{"formula": "Cd3GeO4", "sg": "P1", "case": "on the lattice of Hg3GeO4", "xc": "hybrid DFT (HSE06)", "absorption edge at α = 10 μm⁻¹ [eV]": 2.853, "optical reflectivity at a wavelength of 589 nm [%]": 15.54, "refractive index at 589 nm": 2.301, "imaginary part of the refractive index at 589 nm": 0.000, "refractive index at 193 nm": 1.568, "imaginary part of the refractive index at 193 nm": 0.803}
{"formula": "In6P4SbAs", "sg": "C222, No. 21", "xc": "PET-OMAD-S (machine-learned potential)", "isotropic shear modulus μ (Hill approximation) [GPa]": 26.12, "polycrystalline Young's modulus (Hill) [GPa]": 68.04, "isotropic Poisson ratio (VRH)": 0.303, "calculated Vickers hardness (empirical relation) [GPa]": 3.944, "isotropic aggregate V_P [km s⁻¹]": 4.242, "transverse sound velocity v_t of the polycrystalline aggregate [km s⁻¹]": 2.257}